First-principles data

Q: What does DFT-HSE06 give for LaZrPt2Ge2 [P-3m1]?
A: The theoretical band gap is 0.00 eV.